Calculated properties

According to r2SCAN, an In atom (bonded to 5 O and 1 H; to 5 O without the defect; 2.04 Å from the defect) at an O vacancy holding one H (charge -1; as H on metal; the missing O was bonded to 2 In and 1 Ga; nearest metals Ga at 1.9 Å, In at 2.0 Å, In at 2.2 Å, Zn at 3.3 Å and Zn at 3.4 Å) in a-InGaZnO<sub>4</sub> (low density, 4.75 g/cc) (remark: such values missed their lab check, which had only other elements; a learned potential made the glass; the structure isn't a minimum in HSE06; metals trap two of the electrons, and in HSE06 such forms are almost never as stable as charge +1; the sign means little, as η is near 1) has a ¹¹⁵In NMR quadrupolar coupling parameter C_Q of 176 MHz and an asymmetry parameter η of the electric field gradient tensor of 0.94.
According to r2SCAN, an In atom (bonded to 6 O; 2.90 Å from the defect) at interstitial H (charge +1; as a hydroxyl; nearest metals Zn at 2.4 Å, In at 2.7 Å, In at 2.9 Å, In at 2.9 Å and In at 2.9 Å) in amorphous indium gallium zinc oxide with an atomic ratio of In:Ga:Zn = 5:1:3 (remark: such values missed their lab check, which had only other elements; a learned potential made the glass; includes a lasting rearrangement of the glass) has a ¹¹⁵In NMR quadrupolar coupling parameter C_Q of -184 MHz and an asymmetry parameter η of the electric field gradient tensor of 0.34.
At the r2SCAN level, an In atom (bonded to 6 O; to 5 O without the defect; 2.89 Å from the defect) at interstitial H (charge +1; as a hydroxyl; nearest metals In at 2.4 Å, In at 2.4 Å, In at 2.8 Å, In at 2.9 Å and In at 3.3 Å) in amorphous In<sub>2</sub>O<sub>3</sub> (remark: such values missed their lab check, which had only other elements; a learned potential made the glass; the sign means little, as η is near 1) shows a ¹¹⁵In NMR quadrupolar coupling parameter C_Q of 177 MHz and an asymmetry parameter η of the electric field gradient tensor of 0.91.
At the r2SCAN level, an In atom (bonded to 5 O and 1 H; to 5 O without the defect; 2.02 Å from the defect) at interstitial H (charge -1; as H on metal; nearest metals In at 1.8 Å, In at 2.0 Å, In at 2.4 Å, In at 3.2 Å and In at 3.6 Å) in amorphous indium gallium zinc oxide with an atomic ratio of In:Ga:Zn = 4:1:1 (remark: such values missed their lab check, which had only other elements; a learned potential made the glass; the structure isn't a minimum in HSE06; usually not the lowest form at this charge; includes a lasting rearrangement of the glass) shows a ¹¹⁵In NMR quadrupolar coupling parameter C_Q of 283 MHz and an asymmetry parameter η of the electric field gradient tensor of 0.40.
According to HSE06 on r2SCAN geometries, an In atom (bonded to 5 O; to 6 O without the defect; 2.32 Å from the defect) at an O vacancy (charge +2; the missing O was bonded to 3 In and 1 Ga; nearest metals In at 2.2 Å, Ga at 2.3 Å, In at 2.3 Å, In at 2.8 Å and Ga at 3.1 Å) in amorphous In-Ga-O with In:Ga = 3:1 (remark: such values missed their lab check, which had only other elements; a learned potential made the glass; the sign means little, as η is near 1) has a ¹¹⁵In NMR quadrupolar coupling parameter C_Q of 364 MHz.
According to r2SCAN, an In atom (bonded to 5 O; 3.57 Å from the defect) at an O vacancy (charge 0; the missing O was bonded to 3 In and 1 Ga; nearest metals In at 1.8 Å, Ga at 1.9 Å, In at 2.6 Å, In at 3.4 Å and In at 3.6 Å) in amorphous In-Ga-Zn oxide (In:Ga:Zn = 2:1:1) (remark: such values missed their lab check, which had only other elements; a learned potential made the glass; the sign means little, as η is near 1) has a ¹¹⁵In NMR quadrupolar coupling parameter C_Q of -178 MHz and an asymmetry parameter η of the electric field gradient tensor of 0.96.
According to r2SCAN, an In atom (bonded to 5 O and 1 H; to 6 O without the defect; 1.94 Å from the defect) at an O vacancy holding one H (charge -1; as H on metal; the missing O was bonded to 2 In and 1 Ga; nearest metals Ga at 1.7 Å, In at 2.1 Å, Zn at 2.7 Å, In at 3.4 Å and Zn at 3.5 Å) in amorphous indium gallium zinc oxide with an atomic ratio of In:Ga:Zn = 4:2:3 (remark: such values missed their lab check, which had only other elements; a learned potential made the glass; it may ionize in a larger cell; metals trap two of the electrons, and in HSE06 such forms are almost never as stable as charge +1; includes a lasting rearrangement of the glass) has a ¹¹⁵In NMR quadrupolar coupling parameter C_Q of 176 MHz and an asymmetry parameter η of the electric field gradient tensor of 0.21.
At the LAK on r2SCAN geometries level, an In atom (neighbours O at 2.05, 2.15, 2.26, 2.40 and 2.64 Å; H at 1.72 Å; nearest metal Ga at 3.20 Å; 1.72 Å from the defect) at interstitial H (charge -1; as H on metal; nearest metals In at 1.7 Å, Ga at 2.5 Å, Ga at 2.6 Å, Ga at 3.3 Å and Ga at 3.3 Å) in amorphous indium gallium zinc oxide with an atomic ratio of In:Ga:Zn = 2:2:1 (remark: such values missed their lab check, which had only other elements; a learned potential made the glass; the structure isn't a minimum in HSE06; usually not the lowest form at this charge) shows a ¹¹⁵In NMR quadrupolar coupling parameter C_Q of -539 MHz and an asymmetry parameter η of the electric field gradient tensor of 0.85.